orthorhombic CsCaI₃ (space group Cmcm) / SG4 / mean electron effective mass: 0.67 electron masses
trigonal Ba₃OS₂ (space group P3̄m1) / LDA (remark: doubtful: it includes the strain energy of another functional's geometry) / formation energy: -2.33 eV per atom